Task: estimate the PBE0-D3(BJ)//ωB97X-D3(BJ) result for the gas-phase dissociation CuCl(thf) → Cu(thf) + Cl (thf: tetrahydrofuran) (remark: not checked against measurements).
Answer: 0 K bond dissociation energy 4.76 eV

Q: What does PBE0-D3(BJ)//ωB97X-D3(BJ) give for the gas-phase dissociation ZnMe(CF3) → ZnMe + CF3 (remark: not checked against measurements)?
A: The 0 K bond dissociation energy is 3.02 eV.